{"formula": "amorphous InGaZnO4 of low density (4.75 g/cm³)", "case": "O atom (bonded to 1 In and 2 Ga; 3.17 Å from the defect) at interstitial H (charge +1; as a hydroxyl; nearest metals Ga at 2.5 Å, Ga at 2.7 Å, In at 2.8 Å, Ga at 3.3 Å and Ga at 3.9 Å)", "xc": "HSE06 on r2SCAN geometries", "remark": "such values missed their lab check; a learned potential made the glass; includes a lasting rearrangement of the glass", "oxygen-17 quadrupolar coupling C_Q [MHz]": 5.84}